murdochite-type Ni6MnO8 | PBEsol | calculated band gap: 0.7 eV
Ba2SrWO6 [C2/m] | DD-r2SCANH with spin-orbit coupling | calculated band gap: 5.3 eV
Sr8Cu16O15Se [Fmm2] | HSE06 | calculated band gap: 3.1 eV
MgCdTe2 [P-4m2] | DD-r2SCANH with spin-orbit coupling | calculated band gap: 2.5 eV
BaCuTe2 [P4/nmm] | r2SCANh | calculated band gap: 0.0 eV
MgZn4Te5 [I-4] | HSE06 | calculated band gap: 2.5 eV
scheelite-type potassium perruthenate | HSE06 | calculated band gap: 1.6 eV
Li2BaSnTe4 [I-42m] | DD-r2SCANH with spin-orbit coupling | calculated band gap: 1.4 eV